Simulation summary

DFT (PBE) run on VGa3 (Pm-3n), at 20 GPa (remark: not the ground state) finished: magnetic moment = 0.10 μB per atom
DFT (PBE) run on tetragonal SrFe₂HfO₆ (P4/mmm) finished: magnetic moment = 0.45 μB per atom
PBE+U run on orthorhombic Mn₆OF₁₁ (Amm2) finished: magnetic moment = 1.06 μB per atom
DFT (PBE) run on VSeTe, atomically thin sheet finished: magnetic moment = 0.29 μB per atom